When the point defect Cd(Al) in D03 Cu₃Al (1-in-8 replacement) is calculated with DFT-HSE06 (remark: doubtful: it includes the strain energy of another functional's geometry), the substitution energy is 0.91 eV.